DFT results

We ran HSE on PbGe2Si5 [Pmm2] (uniaxial ε_[001] = +2.4%, ε_⊥ = 0) and found that its calculated smallest direct gap is 0.820 eV.

We ran GGA-PBEsol on Sc3Te2Se2 [C2/m] and found that its formation energy is -1.51 eV/atom.

When CaO (NaCl type, Fm-3m) is measured, the band gap is 7.0 eV (approximate value). We ran GGA-PBEsol on CsCl-type calcium oxide and found that its calculated band gap is 2.70 eV.

We ran r²SCAN on alpha-ThSi2-type lanthanum disilicide [I41/amd] and found that its volume is 21.8 Å³/atom.